Calculations on an O atom (bonded to 1 In and 2 Ga; 3.79 Å from the defect) at interstitial H (charge +1; as a hydroxyl; nearest metals Ga at 2.4 Å, In at 2.5 Å, Ga at 2.7 Å, Ga at 2.8 Å and In at 3.2 Å) in amorphous In-Ga-Zn oxide (In:Ga:Zn = 2:2:1) with LAK on r2SCAN geometries (remark: such values missed their lab check; a learned potential made the glass) yield a quadrupole coupling C_Q of ¹⁷O of 4.92 MHz.
With LAK on r2SCAN geometries, we obtain for an O atom (bonded to 2 In and 2 Ga at 1.84 to 2.53 Å) in amorphous In-Ga-Zn oxide (In:Ga:Zn = 2:3:1) (defect-free, quenched sample 1) (remark: such values missed their lab check; a learned potential made the glass) a quadrupole coupling C_Q of ¹⁷O of 3.74 MHz.